DFT results

When a surface As atom (bonded to 3 Ga, and to Al of the adsorbate; 0.2 Å below the adsorbate-free surface's top heavy atom) beside intact adsorbed AlMe3 on bare GaAs (110) substrate (adsorbate coverage of 0.74 per nm²) is calculated with r²SCAN on r²SCAN+rVV10 geometries, the ground-state q_Bader(As) is -1.01 e and the final-state Bader charge of As, including the core-hole charge is -0.95 e. We ran r²SCAN on r²SCAN+rVV10 geometries on a surface As atom (bonded to H, 2 Ga and In; 0.6 Å below the adsorbate-free surface's top heavy atom) beside reacted HBr (split into Br (on In) and H (on As)) on bare In0.5Ga0.5As (110) substrate (adsorbate coverage of 0.69 per nm²) (remark: the alloy is an ordered stand-in; other products may be lower) and found that its ground-state q_Bader(As) is -0.32 e and its final-state Bader charge of As, including the core-hole charge is -0.42 e.